Computed values

orthorhombic yttrium oxyfluoride (YOF) (space group Pnma) by DFT (r2SCAN) -> isochoric specific heat at 298 K 0.499 J/(g K)
1T-zirconium disulfide (space group P-3m1) by r²SCAN+rVV10 -> isochoric specific heat at 298 K 0.434 J/(g K)
triclinic O11Sr4Zr4 (space group P1) by DFT (r2SCAN) -> isochoric specific heat at 298 K 0.443 J/(g K)
orthorhombic Mg2OSe (space group Pmmn) by DFT (r2SCAN) -> isochoric specific heat at 298 K 0.586 J/(g K)
Ni(VO)2(PO4)2 (space group P21/c) by r²SCAN+U -> isochoric specific heat at 298 K 0.644 J/(g K)
orthorhombic Ba2Cu2O5 (space group Pna21) by DFT (r2SCAN) -> isochoric specific heat at 298 K 0.376 J/(g K)
RbHSO4 (space group P21/c) by DFT (r2SCAN) -> isochoric specific heat at 298 K 0.583 J/(g K)
monoclinic Br3Pb3Sb (space group P21/m) by r²SCAN+rVV10 -> isochoric specific heat at 298 K 0.175 J/(g K)